{"compound": "gaseous Ru(acac)2(cod)", "system": "name: bis(acetylacetonato)(1,5-cyclooctadiene)ruthenium", "method": "ωB97X-D3(BJ)", "zero-point energy [eV]": 11.305}
{"compound": "gaseous MgCpPh", "system": "name: (cyclopentadienyl)(phenyl)magnesium", "method": "ωB97X-D3(BJ)", "zero-point energy [eV]": 4.771}